DFT results

SnSi3O8 [Fmm2, no. 42] was studied in DFT (PBE), where its longest O–neighbour distance in the first coordination sphere equals 1.642 Å. Na2H2OS [Pm, no. 6] (uniaxial strain ε = -0.8% along [001]) was studied in DFT-LDA, where its longest O–neighbour distance in the first coordination sphere equals 0.978 Å and its average strain perpendicular to the loading direction equals 0.304 %. Na6SnWO8 [P2, no. 3] (+2.4% equibiaxial strain in (001)) was studied in DFT (PBEsol), where its longest O–neighbour distance in the first coordination sphere equals 2.430 Å and its strain perpendicular to the (001) plane equals -0.751 %. Within DFT (PBEsol), Fe2GaO4 [Imma] (+0.5% biaxial strain in the (100) plane) is found to have a longest O–neighbour distance in the first coordination sphere of 2.041 Å and a strain perpendicular to the (100) plane of -0.552 %. InGaO3 [Cm] (+1.5% uniaxial strain along [010]) was studied in DFT (PBEsol), where its longest O–neighbour distance in the first coordination sphere equals 2.203 Å and its average strain perpendicular to the loading direction equals -0.443 %. Within DFT (PBEsol), Mn3Cd3O8 [C2/m, no. 12] (uniaxial strain ε = +0.75% along [010]) is found to have a longest O–neighbour distance in the first coordination sphere of 2.271 Å and an average strain perpendicular to the loading direction of -0.186 %. Within DFT (PBE), Li2PdO2 [Immm] (+3% biaxial strain in the (100) plane) is found to have a longest O–neighbour distance in the first coordination sphere of 2.068 Å and a strain perpendicular to the (100) plane of -1.463 %. SrCaTi2O6 [Cmmm] (-2% biaxial strain in the (001) plane) was studied in r2SCAN meta-GGA, where its longest O–neighbour distance in the first coordination sphere equals 1.984 Å and its strain perpendicular to the (001) plane equals 1.499 %. Within DFT (PBEsol), ZrTiO4 (zirconium titanate) [Pmn2_1, no. 31] (-1% equibiaxial strain in (001)) is found to have a longest O–neighbour distance in the first coordination sphere of 2.128 Å and a strain perpendicular to the (001) plane of 1.619 %. Within DFT-LDA, LaYO3 [Cm] (+1% biaxial strain in the (001) plane) is found to have a longest O–neighbour distance in the first coordination sphere of 2.617 Å and a strain perpendicular to the (001) plane of -0.801 %. Within r2SCAN meta-GGA, MgZnSiO4 [C2/m, no. 12] (uniaxial strain ε = -2% along [010]) is found to have a longest O–neighbour distance in the first coordination sphere of 1.660 Å and an average strain perpendicular to the loading direction of 0.765 %. Sr2LaNbO6 [Pmm2, no. 25] (-3% equibiaxial strain in (001)) was studied in DFT (PBEsol), where its longest O–neighbour distance in the first coordination sphere equals 2.345 Å and its strain perpendicular to the (001) plane equals 3.450 %. BaCaTi2O6 [Imm2, no. 44] (-1% equibiaxial strain in (100)) was studied in DFT (PBEsol), where its longest O–neighbour distance in the first coordination sphere equals 1.959 Å and its strain perpendicular to the (100) plane equals -0.173 %. ZnIn2O4 (zinc indate) [Pnma, no. 62] (pressure: 4.5 GPa) was studied in DFT (PBEsol), where its longest O–neighbour distance in the first coordination sphere equals 2.228 Å and its ΔV/V0 equals -3.895 %. Within rVV10, BiSbAs2O8 [Pm, no. 6] (uniaxial strain ε = +3% along [001]) is found to have a longest O–neighbour distance in the first coordination sphere of 1.755 Å and an average strain perpendicular to the loading direction of -0.638 %. Within DFT (PBE), Sc2PbZrO6 [Pmn21] (+3% uniaxial strain along [100]) is found to have a longest O–neighbour distance in the first coordination sphere of 2.365 Å and an average strain perpendicular to the loading direction of -0.783 %. Within DFT (PBEsol), GaAlO3 [Cm, no. 8] (+1.5% equibiaxial strain in (100)) is found to have a longest O–neighbour distance in the first coordination sphere of 2.070 Å and a strain perpendicular to the (100) plane of -1.740 %. LiTi3O4 [Cmmm] (at 5 GPa) was studied in r2SCAN meta-GGA, where its longest O–neighbour distance in the first coordination sphere equals 2.141 Å and its ΔV/V0 equals -2.271 %. Within DFT (PBE), ScTaO4 (scandium tantalate) [Cmc2_1, no. 36] (+0.8% equibiaxial strain in (100)) is found to have a longest O–neighbour distance in the first coordination sphere of 2.251 Å and a strain perpendicular to the (100) plane of -0.518 %. Within DFT (PBEsol), orthorhombic-I HfO2 [Pbca] (+1.6% biaxial strain in the (001) plane) is found to have a longest O–neighbour distance in the first coordination sphere of 2.218 Å and a strain perpendicular to the (001) plane of -1.138 %. SiO2 [Pna21] (+1.5% uniaxial strain along [001]) was studied in DFT (PBE), where its longest O–neighbour distance in the first coordination sphere equals 1.626 Å and its average strain perpendicular to the loading direction equals -0.072 %. Mg2ZnO3 [C2/m] (+0.75% biaxial strain in the (001) plane) was studied in DFT (PBE), where its longest O–neighbour distance in the first coordination sphere equals 2.172 Å and its strain perpendicular to the (001) plane equals -0.408 %. TiHf2NbO8 [P2, no. 3] (uniaxial strain ε = +0.75% along [010]) was studied in DFT (PBEsol), where its longest O–neighbour distance in the first coordination sphere equals 2.097 Å and its average strain perpendicular to the loading direction equals -0.332 %. bronze-phase titania (pressure: 4 GPa) was studied in DFT (PBE), where its longest O–neighbour distance in the first coordination sphere equals 2.136 Å and its ΔV/V0 equals -2.117 %.